{"compound": "Ba4RhSe", "space_group": "C2/m", "method": "r2SCAN+rVV10", "layer net moment [μB per formula unit]": 1.7, "layer thickness between outermost nuclei [Å]": 3.32, "layer spacing in the crystal [Å]": 7.41, "shortest contact between layers [Å]": 4.76}
{"compound": "rhombohedral Ba3Pt2", "space_group": "R-3m, no. 166", "method": "r2SCAN+rVV10", "layer net moment [μB per formula unit]": 0.54, "layer thickness between outermost nuclei [Å]": 6.82, "layer strain when freed [%]": 0.7, "layer spacing in the crystal [Å]": 11.24, "shortest contact between layers [Å]": 5.01}
{"compound": "Ta7S12", "space_group": "C2/m", "method": "r2SCAN+rVV10", "layer net moment [μB per formula unit]": 0.52, "layer thickness between outermost nuclei [Å]": 9.35, "layer strain when freed [%]": 0.0, "layer spacing in the crystal [Å]": 12.39, "shortest contact between layers [Å]": 3.58}
{"compound": "Ti2I3Br", "space_group": "Pmn21", "method": "r2SCAN+U+rVV10", "layer net moment [μB per formula unit]": 0.00, "layer thickness between outermost nuclei [Å]": 3.42, "layer strain when freed [%]": 0.0, "layer spacing in the crystal [Å]": 6.74, "shortest contact between layers [Å]": 4.12}
{"compound": "trigonal CoBr2", "space_group": "P-3m1, no. 164", "method": "r2SCAN+U+rVV10", "layer net moment [μB per formula unit]": 3, "layer thickness between outermost nuclei [Å]": 2.88, "layer strain when freed [%]": 0.0, "layer spacing in the crystal [Å]": 6.10, "shortest contact between layers [Å]": 3.88}
{"compound": "monoclinic CrV2Se6", "space_group": "C2/m, no. 12", "method": "r2SCAN+rVV10", "layer net moment [μB per formula unit]": 0.42, "layer thickness between outermost nuclei [Å]": 3.18, "layer strain when freed [%]": -0.3, "layer spacing in the crystal [Å]": 6.33, "shortest contact between layers [Å]": 3.76}
{"compound": "triclinic NaCu2HfCl8", "space_group": "P-1, no. 2", "method": "r2SCAN+rVV10", "layer net moment [μB per formula unit]": 1, "layer thickness between outermost nuclei [Å]": 3.10, "layer spacing in the crystal [Å]": 5.66, "shortest contact between layers [Å]": 3.59}
{"compound": "MnSe2", "space_group": "R-3m", "method": "r2SCAN+rVV10", "layer net moment [μB per formula unit]": 3, "layer thickness between outermost nuclei [Å]": 2.80, "layer strain when freed [%]": -0.2, "layer spacing in the crystal [Å]": 5.93, "shortest contact between layers [Å]": 3.74}
{"compound": "orthorhombic PuI3", "space_group": "Cmcm, no. 63", "method": "r2SCAN+rVV10", "layer net moment [μB per formula unit]": 5, "layer thickness between outermost nuclei [Å]": 4.87, "layer spacing in the crystal [Å]": 7.04, "shortest contact between layers [Å]": 4.23}
{"compound": "NiC6N2H4Br2", "space_group": "Pmc21", "method": "r2SCAN+rVV10", "layer net moment [μB per formula unit]": 2, "layer thickness between outermost nuclei [Å]": 9.34, "layer spacing in the crystal [Å]": 7.13, "shortest contact between layers [Å]": 2.25}
{"compound": "rhombohedral MnCr3Te8", "space_group": "R-3m, no. 166", "method": "r2SCAN+rVV10", "layer net moment [μB per formula unit]": 10.57, "layer thickness between outermost nuclei [Å]": 3.32, "layer spacing in the crystal [Å]": 6.41, "shortest contact between layers [Å]": 3.93}
{"compound": "rhombohedral Co(ClO4)2", "space_group": "R-3, no. 148", "method": "r2SCAN+rVV10", "layer net moment [μB per formula unit]": 3, "layer thickness between outermost nuclei [Å]": 6.30, "layer strain when freed [%]": -0.7, "layer spacing in the crystal [Å]": 6.96, "shortest contact between layers [Å]": 2.85}
{"compound": "monoclinic AlCrCl6", "space_group": "C2, no. 5", "method": "r2SCAN+U+rVV10", "layer net moment [μB per formula unit]": 3, "layer thickness between outermost nuclei [Å]": 2.66, "layer strain when freed [%]": 0.0, "layer spacing in the crystal [Å]": 5.79, "shortest contact between layers [Å]": 3.64}
{"compound": "monoclinic C8H7Co2O6P", "space_group": "Cc, no. 9", "method": "r2SCAN+rVV10", "layer net moment [μB per formula unit]": 0.00, "layer thickness between outermost nuclei [Å]": 11.85, "layer spacing in the crystal [Å]": 11.88, "shortest contact between layers [Å]": 2.40}
{"compound": "rhombohedral La2CoSi", "space_group": "R3m, no. 160", "method": "r2SCAN+rVV10", "layer net moment [μB per formula unit]": 1, "layer thickness between outermost nuclei [Å]": 3.57, "layer strain when freed [%]": 0.9, "layer spacing in the crystal [Å]": 7.37, "shortest contact between layers [Å]": 4.34}
{"compound": "orthorhombic TaRuS4", "space_group": "Pmn2_1, no. 31", "method": "r2SCAN+rVV10", "layer net moment [μB per formula unit]": 0.82, "layer thickness between outermost nuclei [Å]": 3.30, "layer strain when freed [%]": -0.4, "layer spacing in the crystal [Å]": 5.90, "shortest contact between layers [Å]": 3.43}